Simulation summary

Crystal, Symmetry, System, Method, Remark, Result
the aqueous cleavage of the Al-O bond of AlF2(H2O)-OAl(OH)2(H2O) (a cluster model of Al2O3) by H2O2 (keeping its O-O bond), -, "3 further explicit waters, etchant at 1 mol/L, a path on which the metal first binds the new group", PBE0-D3(BJ)/SMD//B3LYP-D4, "this method missed its lab check; includes the metal's uptake of water; the metal may hold too few waters; forms with a further bridge, which can be much lower, were left out", "Gibbs energy of the reactant complex relative to the separated reactants (25 °C) -28.9 kJ/mol; Gibbs energy of the first intermediate relative to the separated reactants (with the bond whole and a new group other than water on the metal, 25 °C) -23.2 kJ/mol; Gibbs energy of the second transition state relative to the separated reactants (2 H transfers, 25 °C) -1.1 kJ/mol; Gibbs energy of the second intermediate relative to the separated reactants (with the bond whole and a new group other than water on the metal, 25 °C) -10.5 kJ/mol"
zircon-type hafnium orthosilicate, -, Ag_Si, DD-RSH-CAM, -, "distance from the Ag atom to its nearest neighbour, O (charge -3) 1.98 Å; displacement of the Ag atom from the lattice site (charge -3) 0.83 Å"
amorphous Ga-Zn oxide (Ga:Zn = 1:2), -, "Zn atom (bonded to 5 O; to 4 O without the defect; 3.74 Å from the defect) at interstitial H (charge -1; as H on metal; nearest metals Zn at 1.6 Å, Zn at 1.7 Å, Zn at 2.0 Å, Zn at 2.7 Å and Zn at 3.4 Å)", DFT (r2SCAN), "not checked against measurements; a learned potential made the glass; usually not the lowest form at this charge; without the cell's charged background, about 0.2 eV higher per unit of positive charge; with the core hole its sign may differ", initial-state Zn 1s binding-energy shift (relative to its element's mean in the defect-free film) -0.20 eV; initial-state Zn 1s binding-energy shift (relative to the same atom without the defect) -0.55 eV
"transition state 3 of the SiH(GeH3)(OH)-GeH3 + NH2O⁻ reaction in water (Si–Ge scission pathway, cluster model of SiGe)", -, "3 further explicit waters, etchant at 1 mol/L, associative path; at this point: H transfer", B3LYP-D4/C-PCM, -, Si-Ge distance (bond to the leaving group) 4.133 Å; magnitude of the imaginary frequency 1400 cm-1
beta-Ga2O3, C2/m, "Al on Ga's site next to Be on Ga's site, charge 0, spin 1/2, on the Ga site with 4 O at a mean 1.84 Å and the Ga site with 6 O at a mean 2.00 Å, about C1 symmetry, nucleus: Ga with 6 O at 1.92 to 2.08 Å, 2.08 Å from the atom with the most spin, the lower in isotropic coupling's size of 2 such", hybrid DFT (HSE06), the isotropic part lacks core polarization, principal ⁶⁹Ga hyperfine value (smallest in size) -50.7 MHz; principal ⁶⁹Ga hyperfine value (middle in size) -51.0 MHz; principal ⁶⁹Ga hyperfine value (largest in size) -53.6 MHz
Hf0.75Zr0.25O2 with the monoclinic P21/c structure and 6.25% cationic substitution by Ti, -, "stress-free, one quasi-random Hf23Zr7Ti2O64 cell", HSE06 on r²SCAN+rVV10 geometries, not checked against measurements, calculated band gap (counting any defect levels) 4.6 eV
CoSi (cobalt monosilicide), P213, "freestanding 0.62 nm thick membrane with (110) surface orientation, made, 12 atomic layers, both faces Si-terminated and cut 0.58 Å above the next Co/Si layer, with 3.7 N atoms/nm² adsorbed in an ordered layer on the top face", DFT (r2SCAN), "this method missed its lab check on elements' work functions; magnetic here, unlike the bulk, perhaps spuriously; the adsorbed layer is unstable against desorbing as molecules", work function (mean of the top and bottom faces) 4.97 eV
Zn2SnO4 (P4122) doped with 1.5×10^21 cm^-3 Zr on Sn sites (12.5% substitution), -, "periodic array of neutral dopants, at the undoped r2SCAN lattice", DFT (r2SCAN), not checked against measurements, mean linear lattice strain if the cell were freed 0.089 %; lattice strain along c if the cell were freed 0.047 %; lattice strain perpendicular to c if the cell were freed 0.110 %; linear lattice strain per dopant density 0.58 Å³; calculated change in the band gap from the dopants' lattice strain alone -0.010 eV
zinc-blende InSb, F-43m, Se on Sb's site, r²SCAN+rVV10 with HSE06 band edges + a hydrogenic model with r²SCAN's band mass, "an unsure finite-size correction; spin-orbit coupling matters here, and is left out; this method missed its lab check", transition level above valence band (+1/0) 0.36 eV; transition level below conduction band (+1/0) 0.00 eV
monoclinic hafnium dioxide, P21/c, "(V_O–H_i) defect complex, on the O site with 3 Hf neighbours at a mean 2.08 Å, net spin 0 μB at charge +1 and 1 μB at charge 0", r²SCAN + one-dimensional multiphonon theory with HSE06 coupling, "one charge is never the lowest (negative U); from an extrapolated curve; other routes probably dominate; such values missed their lab check badly, and real capture can be far faster", direct multiphonon capture cross-section at 300 K (electron capture at charge +1) 5.8e-16 cm²
Al(CH3)3Cl(a) + WO2Cl(a) → Al(CH3)2Cl(a) + WO2(CH3)Cl(a) on a W(110) surface, -, -, harmonic transition-state theory on RPBE//rev-vdW-DF2, "a bond is so stretched that an adsorbate may be little more than its pieces; only an estimate, as no saddle converged", "log10 of the forward rate constant in s⁻¹ (200 °C, per site at unit coverages) -2.4; log10 of the forward rate constant in s⁻¹ (300 °C, per site at unit coverages) 0.1; log10 of the forward rate constant in s⁻¹ (400 °C, per site at unit coverages) 1.8"
vacuum-separated HfO2 (001) slab containing 6 cation planes and constructed from the non-centrosymmetric orthorhombic structure (space group Pca2_1), -, "polar axis c, 1×2 cell, with 2 × (OH⁻ added on the positive face and H⁺ added on the negative face), doped with 1 Y for Hf and 1 interstitial H per 52 Å² cell, dopants in the middle layers", PBEsol on r²SCAN+rVV10 geometries, not checked against measurements; includes a rearrangement of a face; sensitive to the arrangement of H; its sign can depend on which middle layer the dopants took, change on doping in the vacuum-level step (polarization's positive face minus polarization's negative face) -1.46 eV
amorphous In-Ga-Zn-O (In:Ga:Zn = 5:1:6), -, "O atom (bonded to 2 In and 2 Zn; 3.21 Å from the defect) at an O vacancy (charge 0; the missing O was bonded to 3 In and 1 Zn; nearest metals Zn at 1.6 Å, In at 2.1 Å, In at 2.3 Å, In at 2.8 Å and In at 2.9 Å)", DFT (r2SCAN), "such values missed their lab check; a learned potential made the glass; the sign means little, as η is near 1", quadrupole coupling C_Q of ¹⁷O -2.56 MHz; field-gradient asymmetry η 0.91
amorphous In-Zn oxide (In:Zn = 2:1), -, "mean spectrum of 8 random O atoms, defect-free, quenched sample 3, 1 eV broadening, energy scale calibrated to ZnO's measured peak", r²SCAN with half a core hole, not checked against measurements; a learned potential made the glass, peak cross-section of the O K-edge absorption (1st of 3 peaks) 1.01 Mb; peak cross-section of the O K-edge absorption (2nd of 3 peaks) 0.83 Mb; peak cross-section of the O K-edge absorption (3rd of 3 peaks) 0.76 Mb
"AbC BcA-stacked SnSSe/ZrS2 heterobilayer with SnSSe on top, ordered S-Sn-Se from the bottom", -, "sites lettered from the bottom, anions in capitals, strained to a common lattice", HSE06-D3(BJ) on r²SCAN+rVV10 geometries, "not checked against measurements; sensitive to the layer spacing, which this method didn't relax", energy relative to AbC AbC stacking 22.85 meV per unit cell
"w-Al0.86B0.14N(0001) capacitor (Mo(111) electrodes, shorted, V = 0)", -, "8 cation planes thick, ordered alloy with zigzag chains of the rarer cation, bcc Mo strained to fit the film, abrupt single-domain model, planes counted from the interface that the polarization points away from", r²SCAN+rVV10, not checked against measurements, density of states at the Fermi level in cation plane 7 0.0051 per eV per cation; density of states at the Fermi level in cation plane 8 0.037 per eV per cation
beta-silicon nitride, -, "(C_Si–Ti_Si) defect complex, charge -2, atom: Ti with 4 N at 1.91 to 2.03 Å and 1 C at 2.19 Å, part of the defect", DFT (r2SCAN), the ground state's spin is unsure, Bader charge of Ti (ground state) 1.93 e
acidic hydrolysis of Ge(OH)3-OSiH3 (model cluster for the oxide of SiGe) at its Ge–O bond using H3O⁺ in aqueous medium, -, "6 further explicit waters, etchant at 1 mol/L, associative path", ωB97M-V/SMD//B3LYP-D4, "this method missed its lab check; probably too high, as the hydronium must stay beside the bond", electronic energy of the product complex relative to the separated reactants -44.7 kJ/mol
the aqueous cleavage of the Si-O bond of Si(OSiH3)(OH)2-OH (a cluster model of SiO2) by H3PO4 with H3O⁺, -, "3 further explicit waters, etchant at 1 mol/L, its parts already together, associative path", ωB97M-V/C-PCM//B3LYP-D4, this method missed its lab check, "Gibbs energy of the reactant complex relative to the separated reactants (25 °C) 31.6 kJ/mol; Gibbs energy of the first transition state relative to the separated reactants (Si-O forms and 2 H transfers, 25 °C) 73.2 kJ/mol; Gibbs energy of the first intermediate relative to the separated reactants (adduct, 25 °C) 48.6 kJ/mol; Gibbs energy of the second intermediate relative to the separated reactants (adduct, 25 °C) 45.0 kJ/mol; Gibbs energy of the second transition state relative to the separated reactants (Si-O breaks, 25 °C) 51.9 kJ/mol; Gibbs energy of the product complex relative to the separated reactants (25 °C) 28.6 kJ/mol"
Mo_i in amorphous MgAl2O4, -, "charge +1, Fermi level at mid-gap, mean over cells' lowest sites", DFT (r2SCAN), not checked against measurements; a learned potential made the glass, solution energy (against bulk Mo) 3.94 eV; solution energy (against a free Mo atom) -1.68 eV
"HF-mediated aqueous Si-O bond scission in Si(C2H5)(CH3)2-OSiH3, modelling a silylated oxide or a low-k film", -, "3 further explicit waters, etchant at 1 mol/L, direct path with no adduct", ωB97M-V/SMD//B3LYP-D4, this method missed its lab check, gas-phase electronic part of the Gibbs energy barrier at 25 °C 84.2 kJ/mol; continuum solvation part of the Gibbs energy barrier at 25 °C -39.0 kJ/mol; zero-point part of the Gibbs energy barrier at 25 °C 4.3 kJ/mol; thermal enthalpy part of the Gibbs energy barrier at 25 °C -2.9 kJ/mol; entropic (-TΔS) part of the Gibbs energy barrier at 25 °C 58.6 kJ/mol
polar orthorhombic (Pca21) Hf0.5Zr0.5O2 with uncompensated vacancies on 3.12% of the O sites, -, "(001) film at -2% biaxial strain, one quasi-random Hf16Zr16O62 cell, uniform polarization reversal through the tetragonal structure", DFT (LDA), the same calculation in r2SCAN+rVV10 missed its lab check; real films switch at far lower fields, intrinsic coercive field from the path's steepest slope (forward) 14.9 MV/cm; intrinsic coercive field from the path's steepest slope (backward) 14.4 MV/cm
Pt adatom on free-standing monolayer GaS, -, -, rev-vdW-DF2, -, most stable charge with Fermi level in mid gap 0.00 e
non-crystalline Ga-Zn oxide of metal composition Ga:Zn = 1:5, -, O atom (of those within 4 Å) whose 1s level changes most at an O vacancy (charge +2), LAK ΔSCF on r²SCAN geometries, "not checked against measurements; a learned potential made the glass; without the cell's charged background, about 0.2 eV higher per unit of positive charge; some sites include a lasting rearrangement of the glass", "core-level O 1s binding-energy shift (relative to its element's mean in the defect-free film, mean over 29 sites) 0.41 eV; core-level O 1s binding-energy shift (relative to its element's mean in the defect-free film, lowest of 29 sites) -0.86 eV; core-level O 1s binding-energy shift (relative to its element's mean in the defect-free film, highest of 29 sites) 1.29 eV; core-level O 1s binding-energy shift (relative to its element's mean in the defect-free film, mean over the 5 sites where it's bonded to 1 Ga and 2 Zn) 0.53 eV; core-level O 1s binding-energy shift (relative to its element's mean in the defect-free film, mean over the 12 sites where it's bonded to 1 Ga and 3 Zn) 0.51 eV; core-level O 1s binding-energy shift (relative to its element's mean in the defect-free film, mean over the 3 sites where it's bonded to 3 Zn) -0.57 eV"
amorphous-phase SnO2, -, "reaction Sn-O + HBr → Sn-Br + H-O of one molecule with one Sn-O bond, at one 2.17 Å bond picked as typical, with the attacked Sn bonded to 6 O, and the leaving O to 3 Sn at angles of 101° and 106° to the bond", rev-vdW-DF2 on r²SCAN+rVV10 geometries, the same calculation in r2SCAN+rVV10 missed its lab check on reaction energies; a learned potential made the glass; other bonds change too; the search is unsure in glasses with a metal; the molecule falls apart with no barrier, "reaction energy (from the free gas and the empty glass, negative if favourable) 1.92 eV"
"hydroxylated Al2O3(0001) of the α phase, with 15.3 bridging OH groups per nm²", -, "reaction O-AlH2(NMe3)* + H2O → O-AlH(OH)(NMe3)* + H2 (co-reactant's ligand exchange; following O-H* + AlH3(NMe3) → O-AlH2(NMe3)* + H2; the grafted Al is bonded to one O and one OH of the surface), 1.37 nm² cell", RPBE//r²SCAN+rVV10, r2SCAN+rVV10 missed its lab check on barriers, activation barrier (from the adsorbed state) 0.66 eV; transition-state energy (relative to the separated reactants) 0.42 eV; reverse barrier (from the adsorbed products) 1.16 eV
dissociation of gaseous La(NCO)3 into La(NCO)2 and NCO, -, -, PBE0-D3(BJ)//ωB97X-D3(BJ), not checked against measurements, bond dissociation energy at 0 K 5.14 eV
HF-mediated Ga–Sb bond scission in the GaSb model cluster Ga(OH)2(H2O)-SbH2 in water, -, "3 further explicit waters, etchant at 1 mol/L, a path on which the metal first binds the new group", ωB97M-V/C-PCM//B3LYP-D4, this method missed its lab check; includes the metal's uptake of water; the metal may hold too few waters, Gibbs energy of the product complex relative to the separated reactants (25 °C) -12.9 kJ/mol
ScN (scandium mononitride), Fm-3m, "cleavage along the (100) plane, cut between atomic planes 2.25 Å apart, with Sc and N outermost on both sides", DFT (r2SCAN), -, rigid separation energy (at a rigid opening of 0.15 Å) 0.124 J/m²; rigid separation energy (at a rigid opening of 0.3 Å) 0.398 J/m²; rigid separation energy (at a rigid opening of 0.45 Å) 0.722 J/m²; rigid separation energy (at a rigid opening of 0.6 Å) 1.043 J/m²; rigid separation energy (at a rigid opening of 0.8 Å) 1.427 J/m²; rigid separation energy (at a rigid opening of 1.05 Å) 1.815 J/m²
Si–O bond cleavage in SiF3-OSi(OH)3 (a cluster model of SiO2) by OH⁻ in aqueous solution, -, "2 further explicit waters, etchant at 1 mol/L, associative path", PBE0-D3(BJ)/SMD//B3LYP-D4, this method missed its lab check, "Gibbs energy barrier at 25 °C (largest rise from the reactants or any minimum reached first) 73.7 kJ/mol; log10 of the Eyring rate per bond in s⁻¹ (25 °C, 1 mol/L of etchant) -0.1"
TiSi (titanium monosilicide), Pnma, "Sc diffusion via vacancies, on Ti's site, paired with a vacancy of Ti, axes b < c < a, rich limits set by the pure elements or spontaneous vacancies, ignoring other compounds", RPBE on r²SCAN geometries, the same calculation in r2SCAN missed its lab check; diffusion in real samples may be far faster, activation energy of diffusion with equilibrium vacancies (Ti-rich) 6.07 eV; activation energy of diffusion with equilibrium vacancies (Si-rich) 4.59 eV
clean AlN(10-10), -, "surface Al atom (bonded to 3 N, and to O of the adsorbate; level with the adsorbate-free surface's top heavy atom; one of 2 alike) beside reacted hexafluoroacetylacetone (enol) (split into C5H2F5O2 (on Al and N) and F (on Al)), coverage 1.08 per nm²", r²SCAN ΔSCF on r²SCAN+rVV10 geometries, "its lab check passed, but had no case like this; its calibration, in a metal, may not carry over; other products may be lower", "core-level Al 2p3/2 binding energy (from the vacuum level of the adsorbate-free surface, calibrated to one measured line) 78.69 eV"